Calculated properties

r²SCAN run on Na3HF2 [Immm], uniaxial [001] strain of -1.6% finished: lowest optical phonon at the zone centre (negative if imaginary) = 163.4 cm⁻¹, mean electronic relative permittivity = 2.091, long-wavelength refractive index (mean over directions) = 1.446
HSE06 run on CdZn2S2Se [C222], +1.5% equibiaxial strain in (001), other strain components zero finished: calculated band gap = 1.68 eV